Computed values

Mo4Cr2NbHf in #123 by rSCAN (remark: doubtful: it includes the strain energy of another functional's geometry) -> energy of formation 0.15 eV per atom
Ga8P7As in #216 by r2SCAN meta-GGA -> calculated band gap 1.73 eV